First-principles data

Calculations on F4 Li1 O2 Tc1 (P-421m) with r²SCAN+rVV10 with independent particles and HSE06's gap, at long wavelengths yield a long-wavelength birefringence in the independent-particle approximation of 0.029 and a static refractive index in the independent-particle approximation of 1.92.